| Crystal | Case | Theory | d(Si–O) for the bond formed by the reaction [Å] | Mayer bond order of the Si–O bond formed in the reaction |
|---|---|---|---|---|
| product complex of the gas-phase ligand exchange Cu(acac)2 + SiH2Cl2 → CuH(acac) + SiHCl2OC(CH3)(CHC(CH3)(O)) | doublet; acac: acetylacetonate | ωB97X-D3(BJ) | 1.77 | 1.64 |